Simulation summary

Q: What does ωB97X-D3(BJ) give for the transition state of the gas-phase protolysis Nb(N(CH3)2)5 + CH3CH(CH3)OH → Nb(CH3CH(CH3)O)(N(CH3)2)4 + HN(CH3)2 (singlet pathway)?
A: The incipient H–N bond distance is 1.46 angstrom and the Mayer bond order of the incipient H···N bond is 0.26.

Task: estimate the ωB97X-D3(BJ) result for the product complex of the gas-phase protolysis Hf(N(CH3)2)3Cp + HCOOH → Hf(N(CH3)2)2(HCOO)Cp + HN(CH3)2 (calculated as a singlet).
Answer: H-N internuclear distance for the bond formed in going from reactants to products 1.02 angstrom and H–N Mayer BO (bond made in the reaction) 0.92

Q: What does ωB97X-D3(BJ) give for the post-reaction complex of the gas-phase protolysis Sb(N(CH3)2)3 + HCl → Sb(N(CH3)2)2Cl + HN(CH3)2 (calculated as a singlet)?
A: The H-N internuclear distance for the bond formed in going from reactants to products is 1.01 angstrom and the H–N Mayer BO (bond made in the reaction) is 0.96.

Task: estimate the ωB97X-D3(BJ) result for the gas-phase reaction Rh(NH2)F5 + NH3 → Rh(NH2)2F4 + HF.
Answer: H–N interatomic distance for the bond undergoing reaction in the second reactant 1.01 angstrom and Mayer bond index for the H-N bond that reacts in the second reactant 1.00

Task: estimate the ωB97X-D3(BJ) result for the transition state of the gas-phase protolysis Mo(N(CH3)2)4 + (CH3)3CNH2 → Mo((CH3)3CNH)(N(CH3)2)3 + HN(CH3)2 (singlet pathway).
Answer: incipient H–N bond distance 1.17 angstrom and Mayer bond order of the incipient H···N bond 0.61

Q: What does ωB97X-D3(BJ) give for the transition state of the gas-phase protolysis Ni(Me-amd)2 + HCOOH → Ni(Me-amd)(HCOO) + HMe-amd (singlet path; HMe-amd: N,N'-dimethylacetamidine, Me-amd: N,N'-dimethylacetamidinate) (remark: spin-contaminated)?
A: The incipient H–N bond distance is 1.07 angstrom and the Mayer bond order of the incipient H···N bond is 0.77.

Q: What does ωB97X-D3(BJ) give for the product complex of the gas-phase reaction Mo(N(CH3)2)4 + cyclo[NHSiH2NHSiH2] → Mo(cyclo[NSiH2NHSiH2])(N(CH3)2)3 + HN(CH3)2 (singlet; second reactant: a molecular model of a silazane ring of two Si; surface modeled: silicon nitride)?
A: The H-N internuclear distance for the bond formed in going from reactants to products is 1.02 angstrom and the H–N Mayer BO (bond made in the reaction) is 0.92.

Task: estimate the ωB97X-D3(BJ) result for an intermediate of the gas-phase protolysis SiH(N(CH3)2)3 + HBr → SiHBr(N(CH3)2)2 + HN(CH3)2 (singlet PES, new H–N bond alongside the initial Si–N bond, without any other reacting bonds).
Answer: H-N internuclear distance for the bond formed in going from reactants to products 1.09 angstrom and H–N Mayer BO (bond made in the reaction) 0.68